Simulation summary

We ran DFT (r2SCAN) on the (112) surface of tetragonal Sc4HfN5 (scandium hafnium nitride) (I4/mmm) and found that its specific surface energy is 1.84 J/m2. When the (0001) surface of PrAuCd (P-62m) is calculated with DFT (r2SCAN), the specific surface energy is 1.05 J/m2. We ran hybrid DFT (HSE06) on cubic Sr3BiN (strontium bismuth nitride) (Pm-3m) and found that its ΔEf is -0.94 eV per atom. When trigonal TiAl4C4 (titanium aluminum carbide) (P-3m1) is calculated with DFT (r2SCAN), the G-modulus is 125 GPa and the E is 306 GPa. When cubic Cd3BeTe4 (cadmium beryllium telluride) (P-43m) is calculated with Boltzmann equation in r2SCAN+rVV10, the ratio of maximum to minimum directional lattice thermal conductivity at 300 K from the Boltzmann transport equation with the r2SCAN functional is 1.00, the smallest eigenvalue of the κL tensor at 300 K (r2SCAN-BTE) is 4.49 W m⁻¹ K⁻¹, the mean relative phonon linewidth at 300 K (dispersion-corrected r2SCAN) is 1.2 % and the average lattice thermal conductivity at 300 K from the Boltzmann transport equation with r2SCAN is 4.49 W m⁻¹ K⁻¹. When cubic Ca3ZnTe4 (calcium zinc telluride) (P-43m) is calculated with hybrid DFT (HSE06), the calculated band gap Eg is 2.65 eV. When xenotime-type LuAsO4 (gap: HSE06, wavelength: 355, thickness: 500) is calculated with an independent-particle absorption spectrum (r2SCAN, shifted to HSE06's gap), the calculated optical absorption edge minus bandgap is 0.26 eV, the refractive index at 355 nm is 1.88 and the 355 nm birefringence is 0.103. When the (001) surface of orthorhombic KBa2O (potassium barium oxide) (Cmme) is calculated with r2SCAN+rVV10, the work function is 2.57 eV.